Calculated properties

At the r²SCAN+rVV10 level, monoclinic NbS2Cl2 in C2/m, #12 shows a Nb-projected ⟨ωph⟩ of 230 1/cm, a S-projected ⟨ωph⟩ of 292 1/cm and a Cl-projected ⟨ωph⟩ of 203 1/cm.